Crystal & Case & Method & Remark & Relative reduction in κph (300 K) [%] & Thermal resistivity increment ΔW (300 K) [m K/kW] \\
\hline
4H-SiC & P_{i}, 4H, q = +3, n_def = 1×10²⁰ cm⁻³, without phonon-carrier scattering, isotropic average & PBEsol (partly with r2SCAN force constants) + T-matrix and Boltzmann transport & the same calculation in r2SCAN missed its lab check on dopants that give free carriers; the defect's scattering is probably a little low; from a small supercell, whose images affect the defect strongly; the force constants are rough & 44 & 1.9 \\